DFT results

Formula & Method & Remark & Adsorption free energy in the harmonic approximation at 200 °C and 10 Pa [eV] & Adsorption free energy in the harmonic approximation at 300 °C and 10 Pa [eV] & Adsorption free energy in the harmonic approximation at 400 °C and 10 Pa [eV] \\
\hline
CoI$_{2}$ adsorbed on the Co(0001) surface & rev-vdW-DF2 & this method missed its lab check on binding energies & -2.88 & -2.61 & -2.34 \\
HI/t-MoSi$_{2}$(112) (Si-terminated) & rev-vdW-DF2 & this method missed its lab check on binding energies; some starts fell apart, so it may be short-lived & 0.72 & 0.92 & 1.13 \\
HCN adsorbed on Si-terminated ZrSi2(021) (axes c < a < b) & r2SCAN+rVV10//rev-vdW-DF2 & the same calculation in rev-vdW-DF2 missed its lab check on binding energies & -0.66 & -0.39 & -0.13 \\
Al(C2H5)3 adsorbed on Al/Ir-terminated IrAl(110) & optB88-vdW//rev-vdW-DF2 & the same calculation in rev-vdW-DF2 missed its lab check on binding energies; a bond is so stretched that an adsorbate may be little more than its pieces; some starts fell apart, so it may be short-lived & -0.58 & -0.28 & 0.02 \\
surface-bound MoI$_{3}$ on silicon-terminated Mo$_{5}$Si$_{3}$(110) & r2SCAN+rVV10//rev-vdW-DF2 & the same calculation in rev-vdW-DF2 missed its lab check on binding energies & -4.16 & -3.85 & -3.54 \\
CH$_{3}$CH$_{2}$OH adsorbed on the Mo(110) surface & r2SCAN+rVV10//rev-vdW-DF2 & the same calculation in rev-vdW-DF2 missed its lab check on binding energies & 0.16 & 0.41 & 0.66 \\
AlCl₃(ads) on CoAl(110) with Al/Co termination & RPBE//rev-vdW-DF2 & the same calculation in rev-vdW-DF2 missed its lab check on binding energies; some starts fell apart, so it may be short-lived & 0.26 & 0.50 & 0.74 \\
adsorbed bromine atom on HfSi(210) with Si termination (unit cell with b < c < a) & rev-vdW-DF2 & this method missed its lab check on binding energies & -2.54 & -2.34 & -2.14 \\